{"formula": "ordered Sn₀.₅Si₀.₅O₂", "sg": "Cmmm, no. 65", "xc": "DFT (PBEsol)", "mean atomic volume [A^3/atom]": 9.9}